First-principles data

* CoRu (P4/mmm, No. 123): PBE (remark: doubtful) energy of mixing from Co and Ru in the Fm-3m structure 107.2 meV/atom